Computed values

At the r²SCAN level, ordered NbMo1.5W1.5 (R-3m, rhombohedral) (1/1 superlattice) shows a density of states N(E) averaged over approximately EF ± 0.4 eV of 0.447 states/eV per atom.